First-principles data

- gas-phase reaction Cu(nacnac)(CNMe) → Cu(nacnac) + CNMe, CNMe: methyl isocyanide, nacnac: N,N'-dimethyl-2,4-pentanediiminato: a collision-limit estimate on ωB97M(2)//PBE0-D3(BJ) (remark: not checked against measurements) log10 of an upper bound on the high-pressure rate constant in s⁻¹ (200 °C) -0.3, log10 of an upper bound on the high-pressure rate constant in s⁻¹ (300 °C) 2.8
- SiO<sub>2</sub> on Si<sub>0.75</sub>Ge<sub>0.25</sub>(001) pseudomorphic to Si, Ge vacancy (charge -1; spin moment 1 μB; 2.1 Å into the Si0.75Ge0.25 from the interface; nearest its centre are Si at 0.8 Å, Si at 2.1 Å and O at 2.2 Å) in a stack: PBEsol on HSE06 geometries (remark: atoms' shifts narrowly missed their lab check; one small model of the interface; the alloy is an ordered stand-in) initial-state Si 2p binding-energy shift caused by the defect (one atom 4.1 Å from the defect's centre, the lower in value of 2 sorts there) -0.36 eV, initial-state Si 2p binding-energy shift caused by the defect (one atom 4.1 Å from the defect's centre, the higher in value of 2 sorts there) -0.25 eV
- α-Al<sub>2</sub>O<sub>3</sub>, chlorine-for-oxygen substitution complexed with the oxygen self-interstitial (Cl<sub>O</sub>–O<sub>i</sub>), charge 0, spin 1/2, about C1 symmetry, nucleus: O with 4 Al at 1.78 to 2.03 Å, 2.2 Å from the atom with the most spin: r²SCAN on HSE06 geometries (remark: this charge is never the stable one) quadrupole coupling eQVzz/h of ¹⁷O 1.86 MHz, net spin on the atom (in its Voronoi cell) 0.036 electrons
- β-Si3N4(0001) with 6.0 NH2 and 6.0 NH per nm², reaction N-H* + SiBr4 → N-SiBr3* + HBr (first ligand exchange), 1.50 nm² cell: transition-state theory on HSE06-D3(BJ)//r²SCAN+rVV10 (remark: r2SCAN+rVV10 missed its lab check on barriers) log10 of the rate constant of crossing the barrier in s⁻¹ (from the adsorbed state, 300 °C) 9.2, log10 of the rate constant of crossing the barrier in s⁻¹ (from the adsorbed state, 400 °C) 9.6
- a-GaZnO (Ga:Zn = 1:5), Zn atom (bonded to 4 O; 2.86 Å from the defect) at an O vacancy holding two H (charge 0; as two H on metals; the missing O was bonded to 1 Ga and 3 Zn; nearest metals Ga at 1.6 Å, Zn at 2.1 Å, Zn at 2.2 Å, Zn at 3.0 Å and Zn at 3.5 Å): r2SCAN (remark: not checked against measurements; a learned potential made the glass; includes a lasting rearrangement of the glass; with the core hole its sign may differ) initial-state Zn 1s binding-energy shift (relative to its element's mean in the defect-free film) -0.31 eV, initial-state Zn 1s binding-energy shift (relative to the same atom without the defect) -0.16 eV
- LiF (space group Fm-3m), under (110)[1-10] shear, all other stress components relaxed: RPBE (remark: past the first instability in r2SCAN) true shear stress (at 28% shear strain) 2.89 GPa
- substrate-free HfO<sub>2</sub> film 6 cation layers thick, cut parallel to the (-111) plane of the monoclinic P21/c crystal, with 2 H2O taken up on each face, doped with 1 Al for Hf and 1 interstitial H per 44 Å² cell, dopants in the middle layers: r²SCAN+rVV10 (remark: not checked against measurements; sensitive to the arrangement of H; the k-mesh can miss a band edge) ionisation energy (face with the higher vacuum level) 6.52 eV, ionisation energy (face with the lower vacuum level) 6.29 eV, electron affinity (face with the higher vacuum level) 1.98 eV, electron affinity (face with the lower vacuum level) 1.75 eV, calculated band gap (counting any surface states) 4.5 eV
- Al vacancy in the near-interface region of SiO<sub>2</sub> on polar-face Al<sub>0.25</sub>Ga<sub>0.75</sub>N, depth 1.4 Å in Al<sub>0.25</sub>Ga<sub>0.75</sub>N, interface 2 = N-polar (000-1) Al<sub>0.25</sub>Ga<sub>0.75</sub>N meeting SiO<sub>2</sub>, 4 N nearest neighbours: HSE06 (remark: one site in one model; the defect moves or rebonds away from this site; includes a wider rearrangement of the stack; this method missed its lab check) vertical level above valence band of Al0.25Ga0.75N (charge +1 to 0) 2.93 eV, relaxation energy after the vertical transition (charge +1 to 0) 1.07 eV, vertical level above valence band of Al0.25Ga0.75N (charge 0 to +1) 1.12 eV, relaxation energy after the vertical transition (charge 0 to +1) 0.75 eV, mass-weighted displacement ΔQ between the charge states (+1/0) 3.9 amu^½ Å
- InP, selenium-for-phosphorus substitution complexed with a phosphorus monovacancy (Se<sub>P</sub>–V<sub>P</sub>), charge +1, spin 1/2, about C1 symmetry, nucleus: P with 4 In at 2.55 to 2.56 Å, 2.56 Å from the atom with the most spin: DD-PBE0 on HSE06 geometries (remark: this charge is never the stable one; the isotropic part lacks core polarization) isotropic ³¹P hyperfine coupling a 103 MHz, axial ³¹P hyperfine coupling b (A∥ = a + 2b) 15.8 MHz
- MgZnSe2 (space group P-4m2), Hf on Mg's site, an ordered alloy: HSE06 zero phonon line (hole capture at charge +1) 1.94 eV, relaxation energy (hole capture at charge +1) 0.36 eV, mean phonon energy (hole capture at charge +1) 26 meV, lower bound on the Huang Rhys factor (hole capture at charge +1) 13.7, classical barrier to nonradiative capture (hole capture at charge +1) 1.73 eV, emission peak if radiative (hole capture at charge +1) 1.58 eV
- gaseous SiF(NH2), name: amidofluorosilicon: G0W0@ωB97X-D3(BJ)//ωB97X-D3(BJ) binding energy of occupied level 7 (counted from the highest, with levels of like energy grouped) 18.4 eV
- oxygen vacancy with incorporated nitrogen near the interface between amorphous HfO<sub>2</sub> and the amorphous InGaZn<sub>4</sub>O<sub>7</sub> beneath it, at a depth of 2.7 Å in amorphous InGaZn<sub>4</sub>O<sub>7</sub> from interface 1: r2SCAN (remark: one site in one model; includes a wider rearrangement of the stack; a lower state of another sort isn't counted; a lower structure may be missing; the passivant doesn't stay bonded at the defect; an unsure charge correction; its depth differs with its charge; not checked against measurements) binding energy (positive if bound) relative to a free N atom (Fermi level at the VBM of amorphous InGaZn4O7) 6.03 eV, binding energy (positive if bound) relative to a free N atom (Fermi level at mid-gap of amorphous InGaZn4O7) 4.05 eV